{"formula": "low-density amorphous InGaZnO4 (5.24 g/cm³)", "case": "O atom (bonded to 2 In, 1 Ga and 1 Zn at 1.90 to 2.35 Å), defect-free, quenched sample 7", "xc": "r²SCAN", "remark": "such values missed their lab check; a learned potential made the glass", "NQCC C_Q for ¹⁷O [MHz]": 4.89, "EFG asymmetry parameter η": 0.21}